Formula  System  Theory  Remark  σxx of the identically strained bulk (x ∥ 5.38 Å in-plane lattice vector, tensile > 0) [GPa]  Normal stress in the film plane at 90° to the 5.38 Å cell edge for bulk material under identical strain (compression negative) [GPa]  Unsigned in-plane shear stress of the strain-matched bulk in the direction of the 5.38 Å cell edge [GPa]  Surface stress along the 5.38 Å cell edge (tensile positive) [N/m]  Transverse surface stress (90° to the 5.38 Å cell axis, tensile > 0) [N/m]  Surface shear stress magnitude along the 5.38 Å cell vector [N/m]
freestanding HfO2 membrane with (011) faces and 8 cation layers, derived from the polar oIII polymorph (Pca2_1)  polar axis c, at +3% biaxial strain, with 1 × (OH⁻ added on the positive face and H⁺ added on the negative face) per 39 Å² cell  r2SCAN+rVV10  not checked against measurements  10.92  9.84  0.01  -0.26  3.52  0.11